Calculated properties

H-terminated Si(001)-(2×1), band of the Si-H stretch of SiH bonded to three Si (one mode per cell) at the reacting site before the step BH3(g) + H* → BH2* + H2(g) (at a surface Ge atom next to Si), 2.4 nm² cell by rev-vdW-DF2 → mean length of the bonds involved in the stretch 1.505 Å
B4 zinc oxide, vacancy on Zn's site, charge -2 by r2SCAN (remark: a lower structure may have been missed; this charge state may not be the stable one) → d(vac–O) for the 3 O atoms closest to the vacancy 2.16 Å, distance of the 4th nearest oxygen atom from the vacant lattice site 2.36 Å